Calculated properties

Compound; Case; Method; Hole mass (harmonic mean over directions) [m_e]
SnGeSb4Se8; nanosheet; LDA; 0.839